First-principles data

V-W compound V4W5 (C2/m), (010) facet, 6.5 Å film by r²SCAN → density of states within about 0.2 eV of the Fermi level 1.070 states/eV per atom
AlSnS2 (aluminum tin sulfide) (R-3m) by HSE03 → density of states within about 0.4 eV of the Fermi level 0.153 states/eV per atom
Ga3PAs2, slab cut parallel to the (010) plane, about 10 Å thick ({10-10} on the underlying hexagonal axes), with Bi for the outermost As by optB86b-vdW (remark: doubtful) → work function 3.67 eV
Sr-La-Ag compound SrLa2Ag6 (P6/mmm) by GGA-PBEsol → density of states within about 0.4 eV of the Fermi level 0.661 states/eV per atom